| crystal | space group | system | method | remark | result |
|---|---|---|---|---|---|
| CoSc₅ | C2/m, monoclinic | (110) surface plane, 12.4 Å thick film | DFT-PBEsol | - | specific surface energy 1.54 J m-2 |
| CdHg₂Se₂Te | Cmc2₁, orthorhombic | (110) surface plane, 6.6 Å thick film | DFT-r2SCAN | - | nearest-neighbor distance averaged over all atoms 2.642 angstrom; film thickness t from the outermost nuclear positions 5.072 angstrom; shortest interatomic distance 2.599 angstrom |
| IrO₄Ta | C2/m, monoclinic | (100) surface plane, 11.9 Å thick film | MACE-MPA-0 (machine-learned potential) | - | specific surface energy 1.23 J m-2 |
| hexagonal GaTe | - | platinum dopant on a tellurium site (Pt_Te), 1/16 substitution | r2SCAN+D3(BJ) | - | substitution energy 1.54 eV |
| BaCu₃H₂O₁₀V₂ | C2/m, monoclinic | - | optB88-vdW | not the ground state | largest atomic spin magnetic moment 0.002 μ_B |
| AsPdRh | P4/nmm, tetragonal | - | PET-OMat-S (machine-learned potential) | - | stiffness matrix element C11 199.1 GPa; stiffness matrix element C12 122.0 GPa; stiffness matrix element C13 116.2 GPa; stiffness matrix element C33 294.5 GPa; stiffness matrix element C44 -2.62 GPa |
| B2 CdLu | - | (110) surface plane, 10.2 Å thick film | DFT-PBEsol | - | DOS within ~0.2 eV of EF 1.181 states/eV per atom |
| NaGaAs | C2/m | - | vdW-DF-C09 | doubtful: it includes the strain energy of another functional's geometry | formation energy from the elements -0.40 eV/atom |
| orthorhombic PdS₂ | - | 2D form, 2-layer-thick film | r2SCAN+rVV10 | - | cleaving energy 0.45 J m-2 |
| CaGeO₃ wollastonite | P1̄, triclinic | gold dopant on a germanium site (Au_Ge) (site 2 of 3), 1/6 substitution | r2SCAN+rVV10 | doubtful: it includes the strain energy of another functional's geometry | substitution energy 7.45 eV |
| B₆Ce₅Fe₂ | R3̄m, rhombohedral | neutral vacant cerium site (Vac_Ce) (17-fold site), 52-atom host supercell, chemical potentials taken from the elemental phases | DFT-PBEsol | doubtful: this method may have relaxed the cell to another structure than the given one | ΔEf 2.13 eV |
| AlHf₄P | I422, tetragonal | - | DFT-r2SCAN | - | DOS within ~0.4 eV of EF 0.415 states/eV per atom |
| AuNiPt₄ | P4/mmm, tetragonal | - | DFT-PBEsol | doubtful | magnetization M 0.22 μB/atom |
| CdPb5S6 | C2/m | - | DFT-HSE06 | - | K0 54 GPa |
| AgAu₂Mn | I4̄m2, tetragonal | (100) surface plane, 4.0 Å thick film | DFT-PBEsol | doubtful | DOS within ~0.2 eV of EF 0.479 states/eV per atom; degree of spin polarisation around EF -28.44 % |
| Nb2W | - | (001) film, about 10 Å thick, with Ta for the outermost Nb | vdW-DF | - | theoretical band gap Eg 0.00 eV |
| Sn5Te7 | P-3m1 | - | DFT-r2SCAN | - | DOS within ~0.4 eV of EF 0.477 states/eV per atom |
| Ag₂Al₂La | I4/mmm, tetragonal | (100) surface plane, 9.0 Å thick film | MACE-MPA-0 (machine-learned potential) | - | specific surface energy 0.97 J m-2 |
| Ga₅NiPdSr | Imm2, orthorhombic | (010) surface plane, 10.7 Å thick film | HSE12s | - | DOS within ~0.2 eV of EF 0.385 states/eV per atom |
| InMnTi₂ | P4/mmm, tetragonal | zinc dopant on an indium site (Zn_In), 1/8 substitution | DFT-r2SCAN | - | substitution energy -0.10 eV |
| GaNOZn | Pca2₁, orthorhombic | selenium dopant on a nitrogen site (Se_N), 1/8 substitution | DFT-r2SCAN | - | lattice parameter along the a axis 5.657 angstrom; b-axis length 6.502 angstrom; c-axis length 5.331 angstrom; average distance from the impurity site to the 4 nearest atoms 2.373 angstrom; relative variation of the volume per atom 5.670 % |
| IrYZn | P31m, trigonal | scandium dopant on an yttrium site (Sc_Y), 1/9 substitution | PET-OMat-S (machine-learned potential) | - | substitution energy 0.18 eV |
| GdO₄Sr₂ | Pbam, orthorhombic | (100) surface plane, 15.3 Å thick film | HISS | - | largest atomic spin magnetic moment 6.833 μ_B |
| NbSSe₂Sn₂Te₃ | Cm, monoclinic | - | rVV10 | - | formation energy from the elements -0.35 eV/atom |